First-principles data

| compound | space group | method | result |
|---|---|---|---|
| Pd4InAl | Pmc21 | r2SCAN | r²SCAN ΔE_ads(H) -0.33 eV |
| orthorhombic BNTi2 | Cmcm | the RPA on formation and cohesion (on r2SCAN's orbitals) | RPA atomization energy per atom 6.22 eV atom⁻¹ |